DFT results

compound & space group & functional & result \\
\hline
ZrTeS & R3m & r2SCAN+rVV10 & onset of interband transitions 0.50 eV; solar energy absorption of an opaque layer 60 %; visible light transmittance of a 10 nm film 49 %; bandwidth of hyperbolic dispersion 0.00 eV; mean imaginary dielectric constant ε₂ due to interband transitions at wavelengths of 800 to 2500 nm 9.4 \\
KAg2CrCl6 & R3 & r2SCAN+U+rVV10 & m* of holes parallel to the (001) plane 3.6 m_0; effective hole mass along the crystallographic c axis 2.6 m_0 \\
La5RuIn & P4/mmm & DFT-r2SCAN & absorptive part of the interband relative permittivity at 3 eV 14; absorptive part of the interband relative permittivity at 5 eV 5.5 \\
FePd6Zn5 & C2/m & DFT-r2SCAN & Fe 3d partial density of states at the Fermi level per eV per Fe atom 0.93; Pd 4d partial density of states at the Fermi level per eV per Pd atom 0.12; Zn 3d partial density of states at the Fermi level per eV per Zn atom 0.005 \\
Pt4Cu5Ag & Pmmm & DFT-r2SCAN & shortest Pt–Cu distance 2.61 angstrom; shortest Cu–Ag distance 2.71 angstrom \\
Sr6CrN5 & P63/mcm & DFT-r2SCAN & calculated minimum direct band gap 0.47 eV \\
C12H22Er2O23 & P1 & r2SCAN+rVV10 & bulk modulus K 40 GPa \\
LaNb2Ir2 & I4/mmm & DFT-r2SCAN & G-modulus 53.4 GPa; Young's modulus of elasticity 144 GPa; Poisson's ratio (μ) 0.34; crystallographic density Dx 11.1 g/cm3; bulk modulus under hydrostatic loading 152 GPa; AU 0.16 \\
Zr3TiZn8 & P3m1 & DFT-r2SCAN & μ_Ti 1.37 μ_B \\
Y5Mo2C7 & Cmmm & DFT-r2SCAN & Y 4d partial density of states at the Fermi level per eV per Y atom 0.24; Mo 4d partial density of states at the Fermi level per eV per Mo atom 0.73; C 2p partial density of states at the Fermi level per eV per C atom 0.069 \\
Y2Ir5InSi2 & P4/mbm & DFT-r2SCAN & mean imaginary dielectric constant ε₂ due to interband transitions at wavelengths of 800 to 2500 nm 29 \\
YMg2Ag2Sn2 & R-3m & DFT-r2SCAN & product of resistivity and electron mean free path along the least favourable axis 22.4 ×10⁻¹⁶ Ω m² \\